| crystal | space group | system | functional | remark | result |
|---|---|---|---|---|---|
| rhombohedral LaAlO3 | R-3c | Sr on La's site, charge -1, atom: Al with 6 O at 1.89 to 1.92 Å, 3.3 Å from the defect | r2SCAN ΔSCF | such values missed their lab check, which had only other elements | Al 2p binding energy shift with respect to the pristine bulk -0.10 eV; Al 2p initial-state CLS vs. defect-free bulk -0.10 eV; core-hole screening component of the aluminum 2p XPS chemical shift vs. the defect-free crystal 0.00 eV |
| bare Au(111) surface | - | ordered monolayer of the phosphonic acid C11H25O4P (R-PO(OH)2 → RPO3H* + ½ H2, R = 11-hydroxyundecyl), 3.43 molecules/nm², 1 per cell | rev-vdW-DF2 | without the herringbone reconstruction | gauche defect count of the molecular tails 0 per cell; ⟨N_bonds⟩ (molecule–surface) 2 per molecule; mean molecule–substrate oxygen–gold bond distance 2.29 Å |
| vacant arsenic site near the boundary between the HfO2 overlayer and gallium-terminated GaAs(001) | - | GaAs side of interface 1 (upper cation-terminated (001) face, against HfO2), 4.7 Å deep, coordinated by 4 Ga | DFT-r2SCAN | one site in one model; one charge is only metastable; the same calculation in HSE06 missed its lab check | trap energy E_T − E_V for the +3/+2 transition, with respect to the GaAs valence band -0.26 eV; trap energy E_T − E_V for the +3/+1 transition, with respect to the GaAs valence band -0.38 eV; trap energy E_T − E_V for the +2/+1 transition, with respect to the GaAs valence band -0.50 eV |
| Co(0001) clean surface | - | reaction Ni(CO)4 → Ni(CO)3* + CO* (dissociative adsorption), in-plane supercell area 0.84 nm² | RPBE//r2SCAN+rVV10 | not checked against measurements | energy of adsorption before reaction, with negative values for bound states -1.23 eV; reaction energy from separated reactants to product -1.59 eV |
| lone Ni adatom at a square-microfaceted A step on Al(111) | - | - | DFT-PBEsol | the adatom is metastable, as it's lower once it enters or rearranges the surface | adatom energy at the step bottom relative to the terrace -1.212 eV |
| splitting of the Ti–N bond of Ti(OH)3-NHTi(OH)3 (a molecular model of the oxidised surface of titanium nitride) on reaction with H3PO4 in water | - | pathway with the entering group first bound to the metal, at 1 M etchant with 3 more explicit waters | ωB97M-V/SMD//B3LYP-D4 | this method missed its lab check; rough, as its top isn't a saddle; the metal has fewer neighbors than in many solids, so may react far more easily than its film; the metal may hold too few waters; ωB97M-V's barriers on metals are below measured ones; forms with a further bridge, which can be much lower, were left out | gas-phase electronic contribution to ΔG‡ at 25 °C 35.3 kJ mol⁻¹; implicit-solvent correction to the activation free energy at 25 °C 14.0 kJ mol⁻¹; zero-point energy contribution to the Gibbs free energy of activation at 25 °C 0.0 kJ mol⁻¹; thermal enthalpy part of the Gibbs energy barrier at 25 °C -0.5 kJ mol⁻¹; -TΔS term in the Gibbs free energy barrier at 25 °C -0.8 kJ mol⁻¹ |
| a-In–Ga–Zn–O with cation ratio In:Ga:Zn = 3:1:1 | - | In atom (bonded to 5 O; to 6 O without the defect; 2.82 Å from the defect) at interstitial H (charge -1; as H on metal; nearest metals In at 1.8 Å, In at 2.2 Å, In at 2.8 Å, Ga at 3.6 Å and In at 3.6 Å) | DFT-r2SCAN | not checked against measurements; a learned potential made the glass; the structure isn't a minimum in HSE06; usually not the lowest form at this charge; includes a lasting rearrangement of the glass; without the cell's charged background, about 0.2 eV higher per unit of positive charge; with the core hole its sign may differ | initial-state In 1s core-level binding energy shift relative to the In average in the defect-free film 0.06 eV; In 1s binding energy shift in the initial-state approximation, relative to the same atom without the defect 0.26 eV |
| AlN(10-10) with F on all top-layer Al sites and H on all top-layer N sites, one atom per site | - | recoil ejection of AlF from the surface, AlF launched as a whole along the outward normal, its Al having 3 bonds to surface N and lying 1.56 Å below the outermost atom, 0.93 nm² surface cell, T = 0 K | r2SCAN+rVV10 on r2SCAN geometries | not checked against measurements | unrelaxed binding energy of AlF (cost of removal as a neutral unit, all atoms fixed) 9.50 eV |